DFT results

## Au5CuSn4 (space group No. 79), (1 1 0) slab, t_film = 5.9 Å
DFT-r2SCAN results
workfunction: 4.38 eV

## GaMg3 (space group No. 187), neutral native Mg interstitial, 48-atom cell, Mg-rich growth conditions
DFT-HSE06 results
remark: doubtful: it includes the strain energy of another functional's geometry
E_form: 0.56 eV